* Ni3Pd3Cd2 (P-6m2), 1 + 1 superlattice: GGA-PBEsol volume per atom 14.2 Å³ per atom
* Ce2IrPtSi2 (cerium iridium platinum silicide) (Imm2, no. 44), superlattice period 1 + 1: HSE12s volume per atom 19.8 Å³ per atom